Calculated properties

| Compound | Functional | Result |
|---|---|---|
| CoGe2(201) (Cmce) on GaP(110) (F-43m) | r2SCAN+rVV10 | minimum interfacial distance 2.23 Å; dipole-induced potential shift at the interface 0.252 eV |
| MoP(10-10) (P-6m2) on Cu2MgSiSe4(010) (Pmn2_1) | r2SCAN+rVV10 | minimum interfacial distance 2.23 Å; dipole-induced potential shift at the interface 0.871 eV |
| Au(110) (Fm-3m) on BaTiO3(11-20) (R3m) | r2SCAN+rVV10 | minimum interfacial distance 2.17 Å; dipole-induced potential shift at the interface 0.930 eV |
| Immm Li2PdO2(001) on P3221 SiO2(01-11) | r2SCAN+rVV10 | minimum interfacial distance 1.63 Å |
| NbN(100) (Fm-3m) on KMgF3(100) (Pm-3m) | r2SCAN+rVV10 | minimum interfacial distance 2.29 Å; dipole-induced potential shift at the interface 0.564 eV |
| Cr(100) (Im-3m) on In4Se3(010) (Pnnm) | r2SCAN+rVV10 | minimum interfacial distance 2.48 Å; dipole-induced potential shift at the interface -0.864 eV |
| Pb(111) (Fm-3m) on PrOI(001) (P4/nmm) | r2SCAN+rVV10 | minimum interfacial distance 3.84 Å; dipole-induced potential shift at the interface 0.249 eV |
| Cd(0001) (P6_3/mmc) on AgInS2(103) (I-42d) | r2SCAN+rVV10 | minimum interfacial distance 2.53 Å; dipole-induced potential shift at the interface -2.06 eV |
| Y2Ge2O7(001) (P4_32_12) on SiO2(001) (I-42d) | r2SCAN+rVV10 | minimum interfacial distance 1.59 Å |
| FeAl3Si2(001) (Pbcn) on SnF4(001) (I4/mmm) | r2SCAN+rVV10 | minimum interfacial distance 1.68 Å; dipole-induced potential shift at the interface -2.45 eV |
| I4/m Nb4N5(001) on P213 RuGe(100) | r2SCAN+rVV10 | minimum interfacial distance 2.01 Å; dipole-induced potential shift at the interface -1.62 eV |
| Fm-3m TaC(100) on C2/m Sc2Si2O7(010) | r2SCAN+rVV10 | minimum interfacial distance 2.21 Å; dipole-induced potential shift at the interface 0.897 eV |